Zr<sub>2</sub>Ge<sub>2</sub>SbTe in #129 by DFT (r2SCAN) -> shear modulus 48 GPa, Young's modulus 111 GPa
barium yttrium copper oxide Ba<sub>8</sub>Y<sub>4</sub>Cu<sub>12</sub>O<sub>25</sub> in #47 by DFT (r2SCAN) -> states at Fermi level 0.20 per eV per atom